With PBE0-D3(BJ)//ωB97X-D3(BJ), we obtain for the gas-phase ion-pair formation e⁻ + LuMe → Lu⁺ + CH3⁻ + e⁻ (remark: not checked against measurements) an E<sub>th</sub> (thermochemical, 0 K) of 8.72 eV.
Calculations on the gas-phase dissociative ionization e⁻ + BMe(NEtMe) → B(NEtMe)⁺ + CH3 + 2 e⁻ with PBE0-D3(BJ)//ωB97X-D3(BJ) (remark: not checked against measurements) yield an E<sub>th</sub> (thermochemical, 0 K) of 10.87 eV.
Calculations on the gas-phase dissociative ionization e⁻ + Ru(PhEt) → Ru⁺ + PhEt + 2 e⁻ (PhEt: ethylbenzene) with ωB97M-V//ωB97X-D3(BJ) (remark: not checked against measurements; an atom's spin-orbit lowering may be too small) yield an E<sub>th</sub> (thermochemical, 0 K) of 8.82 eV.
With ωB97M-V//ωB97X-D3(BJ), we obtain for dissociative electron attachment to gas-phase SeO<sub>2</sub>Br<sub>2</sub> yielding O⁻ and SeOBr<sub>2</sub> (remark: not checked against measurements) an E<sub>th</sub> (thermochemical, 0 K) of 0.72 eV.
Calculations on the appearance of O⁺ from gaseous CrO<sub>2</sub>H<sub>2</sub> under electron impact (co-products: Cr(O)H<sub>2</sub> + 2 e⁻) with CCSD(T)//ωB97X-D3(BJ) (remark: not checked against measurements; some of this molecule's thresholds have a large triples correction; spin-contaminated) yield an E<sub>th</sub> (thermochemical, 0 K) of 18.87 eV.
Calculations on the gas-phase dissociative ionization e⁻ + RuCpMe(CO) → RuCpMe + CO⁺ + 2 e⁻ with r2SCAN-D4//ωB97X-D3(BJ) (remark: not checked against measurements) yield an E<sub>th</sub> (thermochemical, 0 K) of 16.13 eV.
Calculations on dissociative electron attachment to gas-phase MoHF<sub>3</sub> yielding H⁻ and MoF<sub>3</sub> with B2GP-PLYP-D3(BJ)//ωB97X-D3(BJ) (remark: not checked against measurements) yield an E<sub>th</sub> (thermochemical, 0 K) of 1.87 eV.
Calculations on the gas-phase dissociative ionization e⁻ + ZnH(OMe) → Zn(OMe) + H⁺ + 2 e⁻ with r2SCAN-D4//ωB97X-D3(BJ) (remark: not checked against measurements) yield an E<sub>th</sub> (thermochemical, 0 K) of 16.96 eV.